MS-PBEl predicts that Ca on the Pt site (Ca_{Pt}) in MoPt2-type WPt2 (x_Ca = 5.56%) has a DOS within ~0.4 eV of E_F of 0.572 states/eV per atom.

r²SCAN predicts that a neutral W antisite on the Ti site (W_{Ti}) in Ti2WCu (No. 123) (calculated in a cell of 32 atoms) has a DOS within ~0.4 eV of E_F of 0.934 states/eV per atom.

r²SCAN gives Tl4Cr2F2ICl5 (No. 12) a DOS within ~0.4 eV of E_F of 0.122 states/eV per atom, a DOS spin polarization near E_F of 81.80 %, a highest spin magnetic moment among all atomic sites of 3.245 μ_B and an enthalpy of mixing ΔH_mix from the Immm end members Tl2CrFCl3 and Tl2CrFI3 of 26.96 meV/atom.

r²SCAN-L predicts that a neutral Se antisite on the S site (Se_{S}) in MoVS2Se2 (No. 187) (calculated in a cell of 24 atoms) has a DOS within ~0.4 eV of E_F of 0.318 states/eV per atom, a DOS spin polarization near E_F of -33.30 %, a total spin magnetic moment of the cell of 3.678 μ_B and a highest spin magnetic moment among all atomic sites of 0.969 μ_B.

LDA predicts that Sb substituting for Te (site 1 of 4) in HfZr2Se2Te4 (P1) (1 in 16) has a DOS within ~0.4 eV of E_F of 0.271 states/eV per atom.

HSE06 gives Pb on the Si site (Pb_{Si}) in BaAu3Si (No. 11) (1 of 6 replaced) a DOS within ~0.4 eV of E_F of 0.306 states/eV per atom.

HSE12s gives Zr4CoGa (No. 124) a DOS within ~0.4 eV of E_F of 1.043 states/eV per atom.

r²SCAN+rVV10 gives a neutral Ga antisite on the Rh site (Ga_{Rh}) (next to 4 Ga, 1 Ge and 8 Rh) in Rh5Ga2Ge (No. 55) (calculated in a cell of 32 atoms) a DOS within ~0.4 eV of E_F of 0.477 states/eV per atom.

r²SCAN gives CaYIr2Ga (C2) a DOS within ~0.4 eV of E_F of 0.473 states/eV per atom.

GGA-PBEsol predicts that Ni2Cu2Al3 (No. 107) has a DOS within ~0.4 eV of E_F of 0.350 states/eV per atom.

HSE06 predicts that Sc2Zn3In3 (No. 47) has a DOS within ~0.4 eV of E_F of 0.384 states/eV per atom, a G_VRH of 45.96 GPa, a Hill-averaged Young's modulus of 113.9 GPa and a ν_VRH of 0.239.

r²SCAN predicts that a neutral Pt-site vacancy (V_{Pt}) (next to 10 Pt and 2 W) in WPt5 (No. 155) (calculated in a cell of 24 atoms) has a DOS within ~0.4 eV of E_F of 0.797 states/eV per atom.